HSE06 ΔSCF on r2SCAN+rVV10 geometries run on amorphous SiO2 with 4.1 OH per nm², C atom (in C2H7NSi; bonded to 3 H and N; one of 2 alike) of the adsorbed product of the step O-H* + O-SiH(NMe2)2* → (O)2SiH(NMe2)* + HNMe2 (earlier: SiH(NMe2)3 binds at O-H and loses NMe2 as HNMe2), coverage 0.69 per nm² (remark: not checked against measurements; one small patch, and a learned potential made the glass; the surface is metastable, as it has a lower form; the product may have lower forms) finished: C 1s core-level shift relative to C bonded to 3 H and N in gas-phase SiH(NMe2)3 = 0.34 eV